First-principles data

Compound	Case	Method	Vertical position of F above the clean surface's outermost atoms [Å]	Distance between F and the closest Si atom [Å]	Nearest-neighbor F–F distance between this atom and the rest of the layer [Å]	Partial charge on F from Bader analysis [e]
atomic F on the Si/Ti-terminated C54-TiSi2(131) surface	axes a < b < c, the most weakly bound atom of an adsorbed layer of 5.4 F atoms/nm² (4 per cell), with the others left on the surface, most stable site	rev-vdW-DF2	1.21	1.74	2.84	-0.84